Al6GaSb7 in R3 by r²SCAN => net spin moment 0.0 μB per atom
luzonite-type In0.25Ga0.75N by r²SCAN => density ρ 6.39 g/cm^3, signed distance to the hull of all other phases (positive above) 55 meV per atom, cohesive energy E_c 4.22 eV atom⁻¹
(211)-oriented sillenite-type AlBi12O20 surface by r²SCAN => E_surf 0.5 J/m^2
Mo3NNb in P4/nmm by r²SCAN => density ρ 9.57 g/cm^3, signed distance to the hull of all other phases (positive above) 5 meV per atom, cohesive energy E_c 6.16 eV atom⁻¹, total DOS at the Fermi energy 0.26 per eV per atom